Simulation summary

| formula | symmetry | functional | elastic stiffness coefficient c33 [GPa] | elastic stiffness coefficient c44 [GPa] | direction-averaged Drude plasma frequency [eV] | Drude plasma frequency for light polarized in the basal plane [eV] | bare c-axis plasma frequency ωp,c [eV] | orientationally averaged ρλ figure of merit [10⁻¹⁶ Ω m²] |
|---|---|---|---|---|---|---|---|---|
| Ti₂NbRu₃ | P4/mmm | PBEsol | 379.7 | 91.31 | 4.135 | 4.631 | 2.900 | 13.79 |